- InGaPAs in R3m, Sn substituting for P (next to 1 Ga and 3 In), 1 in 8: RPBE (remark: doubtful: the moment doesn't fit the electron count, so bands are partly filled on this k-mesh) net μ$_{spin}$ per cell 0.630 Bohr magnetons, maximum atom-resolved spin moment 0.093 Bohr magnetons
- K$_{2}$TaNbO$_{6}$ in Pm, Nb-site Hf (Hf$_\text{Nb}$), 1 in 4: DFT (PBEsol) (remark: doubtful) net μ$_{spin}$ per cell 0.385 Bohr magnetons, maximum atom-resolved spin moment 0.033 Bohr magnetons
- InGa$_{3}$AlAs$_{5}$ in Cm, neutral interstitial Ga (Ga$_\text{i}$), 30-atom cell: r2SCAN0 (remark: doubtful) net μ$_{spin}$ per cell 0.000 Bohr magnetons, maximum atom-resolved spin moment 0.000 Bohr magnetons
- matlockite-type SrFBr in P4/nmm, S substituting for Br, 1 in 8: DFT (PBE) net μ$_{spin}$ per cell 1 Bohr magnetons, maximum atom-resolved spin moment 0.436 Bohr magnetons
- Y$_{2}$TaNbO$_{8}$ in C2, neutral Y vacancy (V$_\text{Y}$) (site 1 of 2), 24-atom cell: r2SCAN meta-GGA net μ$_{spin}$ per cell 3.001 Bohr magnetons, maximum atom-resolved spin moment 0.585 Bohr magnetons
- Mg$_{4}$SnSi$_{3}$N$_{8}$ in P-4, neutral H interstitial defect (H$_\text{i}$), 32-atom cell: DFT (PBEsol) net μ$_{spin}$ per cell 0.926 Bohr magnetons, maximum atom-resolved spin moment 0.193 Bohr magnetons
- AlBN$_{2}$ in R3m, N-site Si (Si$_\text{N}$) (site 4 of 4), 1 in 16: DFT (PBE) (remark: doubtful) net μ$_{spin}$ per cell 0.118 Bohr magnetons, maximum atom-resolved spin moment 0.021 Bohr magnetons
- HfTiCl$_{8}$ in P2, Cl-site S (S$_\text{Cl}$) (site 4 of 4), 1 in 24: optB88-vdW net μ$_{spin}$ per cell 1 Bohr magnetons, maximum atom-resolved spin moment 0.767 Bohr magnetons
- In3PSb2 in Cm, neutral P vacancy, 30-atom cell: HSE06 hybrid DFT net μ$_{spin}$ per cell 1 Bohr magnetons, maximum atom-resolved spin moment 0.073 Bohr magnetons
- Ga4Al3As7 in Cm, neutral Al vacancy (site 1 of 3), 42-atom cell: r2SCAN meta-GGA (remark: doubtful) net μ$_{spin}$ per cell 0.184 Bohr magnetons, maximum atom-resolved spin moment 0.048 Bohr magnetons
- Cd$_{3}$Zn$_{2}$S$_{3}$Se$_{2}$ in Cm, S-site Sb (Sb$_\text{S}$) (next to 1 Cd and 3 Zn), 1 in 9: DFT (PBE) (remark: doubtful: the moment doesn't fit the electron count, so bands are partly filled on this k-mesh) net μ$_{spin}$ per cell 0.895 Bohr magnetons, maximum atom-resolved spin moment 0.379 Bohr magnetons
- Zr$_{3}$Si$_{3}$N$_{8}$ in R3, neutral F interstitial defect (F$_\text{i}$), 28-atom cell: DFT (PBE) net μ$_{spin}$ per cell 1 Bohr magnetons, maximum atom-resolved spin moment 0.424 Bohr magnetons